Computed values

Ti2P2O9 [P21/c, No. 14], -1.6% [010] uniaxial strain by LDA (remark: doubtful) -> hole mass (harmonic mean over directions) 6.189 m_e
AlB2-type WB2 by PET-OMat-S (machine-learned potential) -> energy of formation -0.1 eV/atom
C12H24N2Te2 [P-1, No. 2] by r²SCAN+D3(BJ)-ATM+SOC -> energy of formation -0.1 eV/atom
Ag3Co [Pm-3m, No. 221] by PET-OMat-S (machine-learned potential) -> bulk modulus 95 GPa